Simulation summary

[rVV10] hexagonal plumbous oxide (space group P6₃mc, hexagonal), free-standing 2D crystal, 2-layer (remark: doubtful): hole effective mass (harmonic mean over directions) = 2.926 m_0
[DFT (r2SCAN)] orthorhombic TiCuB (space group Cmcm, orthorhombic): a = 3.253 angstrom, cell parameter along the b axis = 13.24 angstrom, c-axis lattice parameter = 3.007 angstrom, density = 6.269 g cm⁻³, nearest-neighbor distance averaged over all atoms = 2.115 angstrom, shortest interatomic distance = 1.752 angstrom
[DFT (r2SCAN)] tetragonal TiMnCu₄Ga₂ (space group P4/mmm, tetragonal), Ta atom occupying a Ti lattice site (Ta_Ti), site fraction 1/4: electronic DOS in a window of about ±0.4 eV centered on the Fermi energy = 0.325 states/eV per atom, spin polarization near E_F = 11.01 %, total magnetization of the cell = 17.07 μ_B, highest spin magnetic moment among all atomic sites = 3.964 μ_B
[DFT (r2SCAN)] triclinic Cd₅HgTe₆ (space group P1, triclinic), neutral vacant Te site (Va_Te) (site 1 of 6), supercell size: 24 atoms: theoretical max. energy gap near E_F = 1.059 eV, theoretical energy gap between occupied and unoccupied states = 1.059 eV
[r2SCAN+SOC] orthorhombic Nb₁₃Au₃ (space group Amm2, orthorhombic): electronic DOS in a window of about ±0.4 eV centered on the Fermi energy = 0.813 states/eV per atom
[DFT (PBEsol)] monoclinic InGaNAs (space group Cm, monoclinic) (remark: without LO-TO splitting): ω_max(Γ) = 506 1/cm
[DFT-LDA] orthorhombic La₃Cu₂Sn₂ (space group Immm, orthorhombic), (1 0 0) surface, slab thickness = 6.6 Å: magnetic moment per atom = 0.00 μ_B/atom
[PET-OMat-S (machine-learned potential)] orthorhombic RhPd₆Pt₂ (space group Immm, orthorhombic): bulk elastic modulus = 182 GPa
[DFT (r2SCAN)] Zr2AsN (space group P4/mmm), (110) surface, 10.1 Å film: surface energy γ = -0.26 J m⁻²
[r2SCAN+rVV10] monoclinic YCuS₂ (space group P2₁/c, monoclinic), neutral H interstitial (Hᵢ), supercell size: 32 atoms: total magnetization of the cell = 1 μ_B, highest spin magnetic moment among all atomic sites = 0.183 μ_B
[HSE03] monoclinic ordered Mg₀.₅Hg₀.₅Se (space group Cm, monoclinic), (0 1 0) surface, slab thickness = 8.6 Å: theoretical band gap E_g = 2.12 eV
[DD-PBE0] monoclinic CdZnGeO₄ (space group Cm, monoclinic): theoretical max. energy gap near E_F = 2.706 eV, theoretical energy gap between occupied and unoccupied states = 2.706 eV
[DFT (r2SCAN)] MgCd2HgSe4 (space group I-42m): G_VRH = 15.45 GPa, Young's modulus (Voigt–Reuss–Hill average) = 42.10 GPa, elastic modulus C11 = 62.07 GPa, elastic modulus C12 = 44.99 GPa, elastic modulus C13 = 45.21 GPa, elastic modulus C33 = 63.08 GPa
[hybrid DFT (HSE06)] tetragonal SrMg₂Zn₂ (space group I4/mmm, tetragonal), (1 0 0) surface, slab thickness = 6.6 Å: theoretical band gap E_g = 0.00 eV
[DFT (r2SCAN)] orthorhombic TiTa₂Ge₆ (space group C222, orthorhombic), (0 0 1) surface, slab thickness = 6.7 Å: surface energy γ = 1.99 J m⁻²
[SCAN+rVV10] trigonal PdAuSnBi (space group P3m1, trigonal): electronic DOS in a window of about ±0.2 eV centered on the Fermi energy = 0.402 states/eV per atom, average v_F = 9.234 10⁵ m/s